[LAK on r2SCAN geometries] a-InGaZnO₄ model prepared by cooling at 270 K/ps, Zn atom (bonded to 4 O at 1.93 to 2.18 Å), quenched structure 4, no defects (remark: such values missed their lab check; a learned potential made the glass): quadrupole coupling C_Q of ⁶⁷Zn = 26.6 MHz